| crystal | case | functional | remark | result |
|---|---|---|---|---|
| NH2/NH-terminated β-Si3N4(0001) (6.0 NH2/nm², 6.0 NH/nm²) | etch step (*N)2(*NH)SiF + HF(g) → (*N)2SiF2···*NH2 (HF adding across the Si-N back bond (to *NH); biaxially strained by +4%), 1.62 nm² surface cell | rev-vdW-DF2//r2SCAN+rVV10 | r2SCAN+rVV10 missed its lab check on barriers; a higher saddle may lie on the way | reaction barrier measured from the adsorbed initial state 1.24 eV |
| H-terminated Si(110) (one H per surface Si atom) | etch step (*Si)(*SiH)SiF2 + HF(g) + NH3(g) → (*SiH)SiF3 + *SiH + NH3(g) (HF breaking the Si-Si back bond, with NH3 as the proton's relay; once the site has reacted with 1 HF), 1.25 nm² surface cell | HSE06-D3(BJ)//r2SCAN+rVV10 | r2SCAN+rVV10 missed its lab check on barriers | kinetic barrier relative to an intermediate state 0.20 eV |
| hydroxylated α-quartz SiO2(0001) (9.7 geminal silanols/nm²) | etch step (*O)2SiF(OH) + HF(g) + NH3(g) → (*O)2SiF2 + H2O(g) + NH3(g) (HF replacing OH, with NH3 as the proton's relay), 1.44 nm² surface cell | HSE06-D3(BJ)//r2SCAN+rVV10 | r2SCAN+rVV10 missed its lab check on barriers; a higher saddle may lie on the way; a proton is already shared or passed in the adsorbed state; the saddle covers only a later part of the step; the saddle may be that of another motion | reaction barrier measured from the adsorbed initial state 0.76 eV |
| H-terminated Ge(100)-(2×1) with one H per dimer atom | reaction Ge-H* + Hf(NEtMe)4 → Ge-NEtMe* + HfH(NEtMe)3 (ligand's swap with surface hydrogen), 1.28 nm² surface cell | HSE06-D3(BJ)//r2SCAN+rVV10 | not checked against measurements; crowded by its periodic images | activation energy with respect to the adsorbed reactant 1.02 eV; E_TS − E(separated reactants) -0.03 eV; reverse barrier from the adsorbed products 0.29 eV |
| clean rutile-type GeO2(110) | etch step CH3F(g) → CH3 (on 1 O) + F (on 1 Ge) (CH3F breaking its C-F bond), 1.07 nm² surface cell | r2SCAN+rVV10 | not checked against measurements; sensitive to the slab's thickness | reaction barrier measured from the adsorbed initial state 1.52 eV; energy of the transition state with respect to the infinitely separated reactants 0.66 eV; reverse barrier height 2.69 eV |
| H-terminated Si0.5Ge0.5(100)-(2×1) with one H per dimer atom | etch step (*Ge)(*Si)SiF2 + HF(g) + H2O(g) → (*Ge)SiF3 + *SiH + H2O(g) (HF breaking the Si-Si back bond, with H2O as the proton's relay; once the site has reacted with 1 HF), at the Si coordinated before reaction to two F (1.60, 1.61 Å), one Si (2.35 Å) and one Ge (2.39 Å), the 2.35 Å bond breaking, 1.22 nm² cell | rev-vdW-DF2//r2SCAN+rVV10 | r2SCAN+rVV10 missed its lab check on barriers; a lower path may exist; one random arrangement of the alloy | reaction barrier measured from the adsorbed initial state 1.18 eV; energy of the transition state with respect to the infinitely separated reactants 0.42 eV; reverse barrier from the adsorbed products 1.64 eV |
| bare GaAs (001) face with the α variant of the centered 4×4 reconstruction | reaction H2O(g) → OH* + H* (dissociative adsorption; OH goes to the Ga atom and H to the As atom) at the two atoms of one dimer (bare Ga and bare As), mid-block dimer, 1.28 nm² periodic cell | r2SCAN+rVV10 | this method missed its lab check on barriers | activation energy with respect to the adsorbed reactant 1.35 eV; E_TS − E(separated reactants) 0.62 eV; activation energy of the reverse reaction 0.95 eV |
| hydroxylated rutile SnO2(110), with 4.7 terminal OH and 4.7 bridging OH per nm² | reaction O-GaEt2* + H2O → O-GaEt(OH)* + C2H6 (co-reactant's ligand exchange; following O-H* + GaEt3 → O-GaEt2* + C2H6; the grafted Ga is bonded to one O and one OH of the surface), 1.29 nm² cell | HSE06-D3(BJ)//r2SCAN+rVV10 | r2SCAN+rVV10 missed its lab check on barriers; sensitive to the slab's thickness | activation energy with respect to the adsorbed reactant 1.31 eV; E_TS − E(separated reactants) 0.58 eV; ΔE‡_rev (referenced to an intermediate) 2.04 eV |
| OH-terminated amorphous Ta2O5 (4.7 OH/nm²) | reaction O-Ta(NtBu)(NEt2)2* + H2O → O-Ta(NtBu)(NEt2)(OH)* + HNEt2 (co-reactant's ligand exchange; following O-H* + Ta(NtBu)(NEt2)3 → O-Ta(NtBu)(NEt2)2* + HNEt2; the grafted Ta is bonded to one O of the surface), 1.27 nm² surface cell | ωB97M-V//r2SCAN+rVV10 | r2SCAN+rVV10 missed its lab check on barriers; one patch of a glass that a learned potential made; the starting surface has a lower form | activation energy with respect to the adsorbed reactant 0.42 eV; E_TS − E(separated reactants) -0.30 eV; reverse barrier from the adsorbed products 0.96 eV; maximum uphill energy along the full pathway through desorption, from any state to any later one 0.91 eV |
| LaF3(0001) slab | ligand transfer F* + AlCl(CH3)2 → CH3* + AlFCl(CH3), which hands CH3 to a top La atom (originally bonded to 9 F; already with 2 CH3 in place of as many F), 1.33 nm² surface cell | RPBE//r2SCAN+rVV10 | r2SCAN+rVV10 missed its lab check on barriers; a higher saddle may lie on the way | reaction barrier with respect to the adsorbed reactant 2.17 eV; E_TS − E_separated reactants 1.63 eV; reverse barrier from the adsorbed products 1.34 eV |
| amorphous HfO2 surface with an F coverage of 6.7 nm⁻² | ligand transfer F* + BBr3 → Br* + BFBr2, which hands Br to a top Hf atom (originally bonded to 5 F and 1 O), 1.19 nm² surface cell | HSE06-D3(BJ)//r2SCAN+rVV10 | r2SCAN+rVV10 missed its lab check on barriers; no saddle was found; one patch of a glass that a learned potential made; the surface is metastable, as it has a lower form | reaction barrier with respect to the adsorbed reactant 1.01 eV |